Simulation summary

* Li<sub>4</sub>Ni<sub>3</sub>Ti<sub>3</sub>Sb<sub>2</sub>O<sub>16</sub> [#5]: r2SCAN+U maximum on-site magnetic moment 1.69 μB, volume magnetization μ<sub>0M</sub> 0.00 T, min(E<sub>non</sub>-FM) − E<sub>FM</sub> -4 meV per magnetic atom
* Sc5Tl4 [P63/mcm]: DFT (r2SCAN) (remark: the magnetic order is undecided) maximum on-site magnetic moment 0.21 μB, volume magnetization μ<sub>0M</sub> 0.05 T, Fermi-level spin polarization magnitude 34 %, min(E<sub>non</sub>-FM) − E<sub>FM</sub> 1 meV per magnetic atom
* Sc<sub>6</sub>MnBi<sub>2</sub> [#189]: DFT (r2SCAN) maximum on-site magnetic moment 3.51 μB, volume magnetization μ<sub>0M</sub> 0.07 T, Fermi-level spin polarization magnitude 14 %, min(E<sub>non</sub>-FM) − E<sub>FM</sub> 59 meV per magnetic atom
* AgCr(SO<sub>4</sub>)<sub>2</sub> [#12]: r2SCAN+U maximum on-site magnetic moment 2.43 μB, volume magnetization μ<sub>0M</sub> 0.00 T, min(E<sub>non</sub>-FM) − E<sub>FM</sub> -3 meV per magnetic atom
* CrMnB<sub>3</sub> [#63]: DFT (r2SCAN) (remark: the magnetic order is undecided) maximum on-site magnetic moment 2.33 μB, volume magnetization μ<sub>0M</sub> 0.00 T, Fermi-level spin polarization magnitude 0.00 %, min(E<sub>non</sub>-FM) − E<sub>FM</sub> -40 meV per magnetic atom
* Tm<sub>2</sub>FeCo<sub>2</sub> [#71]: DFT (r2SCAN) (remark: 4f moments left out) maximum on-site magnetic moment 2.75 μB, volume magnetization μ<sub>0M</sub> 0.00 T, Fermi-level spin polarization magnitude 0.00 %, min(E<sub>non</sub>-FM) − E<sub>FM</sub> -40 meV per magnetic atom
* Na3Cu2FeO6 [C2/m]: r2SCAN+U (remark: the magnetic order is undecided) maximum on-site magnetic moment 2.93 μB, volume magnetization μ<sub>0M</sub> 0.46 T, min(E<sub>non</sub>-FM) − E<sub>FM</sub> 0.0 meV per magnetic atom
* Sr2CoOsO6 [I4/m]: DFT (r2SCAN) maximum on-site magnetic moment 2.75 μB, volume magnetization μ<sub>0M</sub> 0.00 T, Fermi-level spin polarization magnitude 0.00 %, min(E<sub>non</sub>-FM) − E<sub>FM</sub> -117 meV per magnetic atom